{"formula": "CaAgGe2", "sg": "P21/m", "xc": "HSE06", "computed band gap [eV]": 0.00}
{"formula": "BaAg3In", "case": "(100) surface slab, about 8 Å thick, with Cu for the outermost Ag", "xc": "HSE06", "computed band gap [eV]": 0.00}
{"formula": "Y3Cu4Si2(001) surface", "sg": "C2/m", "case": "7.7 Å film", "xc": "HSE06", "computed band gap [eV]": 0.00}
{"formula": "NaRhS2(11-20) surface", "sg": "P-3m1", "case": "10.8 Å film", "xc": "HSE12s", "computed band gap [eV]": 1.39}
{"formula": "Ta3NbV(010) surface", "sg": "C2/m", "case": "6.8 Å film", "xc": "PBEsol", "computed band gap [eV]": 0.00}
{"formula": "Pd4As(001) surface", "sg": "P-421c", "case": "8.5 Å film", "xc": "HSEsol", "computed band gap [eV]": 0.00}
{"formula": "In2AlN3(100) surface", "sg": "I-4m2", "case": "6.7 Å film", "xc": "HSE06", "computed band gap [eV]": 1.60}
{"formula": "Ti4CuAg5", "sg": "Amm2", "xc": "HISS", "computed band gap [eV]": 0.00}
{"formula": "MgZn3S3Se", "sg": "P3m1", "case": "(11-20) surface, 5.8 Å film", "xc": "HSE06", "computed band gap [eV]": 3.62}
{"formula": "AgSnBi(11-20) surface", "sg": "R-3m", "case": "6.7 Å film", "xc": "PBEsol", "computed band gap [eV]": 0.00}
{"formula": "Ni3Si4(010) surface", "sg": "C2/m", "case": "7.2 Å film", "xc": "r2SCAN", "computed band gap [eV]": 0.00}
{"formula": "FeIr2Rh", "sg": "Pmm2", "case": "(110) surface, 8.7 Å film", "xc": "HSE06", "remark": "not the ground state", "computed band gap [eV]": 0.00}
{"formula": "NaLa2TlS4", "sg": "P2/m", "xc": "MN15-L", "computed band gap [eV]": 1.65}
{"formula": "rhombohedral arsenic", "case": "free-standing 2D crystal, 2 layers", "xc": "r²SCAN+D4", "computed band gap [eV]": 1.20, "experimental value": "bulk As (amorphous): band gap 1.18 eV (300 K)"}
{"formula": "Co5Si", "sg": "P4/mmm", "xc": "HISS", "computed band gap [eV]": 0.00}
{"formula": "MgCdHg2Te4", "sg": "R3m", "case": "(11-20) surface, 11.5 Å film", "xc": "r2SCAN", "computed band gap [eV]": 1.23}